First-principles data

Task: estimate the rev-vdW-DF2 result for Ni(cyclo[CCHCHCHCH])(CH2CHCH2) adsorbed on Ni/Si-terminated NiSi(010) (axes b < a < c) (remark: an adsorbate's ring lies on the surface, and has nearly left its metal).
Answer: smallest bond length between Ni of the adsorbate and Si of the surface 2.26 Å, shortest bond between an Ni atom of the adsorbate and an Ni atom of the surface 2.56 Å, smallest bond length between C of the adsorbate and Si of the surface 1.93 Å, smallest bond length between C of the adsorbate and Ni of the surface 2.18 Å, maximum Ni-C bond length within the adsorbate 2.05 Å and longest carbon-carbon bond length in the adsorbate 1.50 Å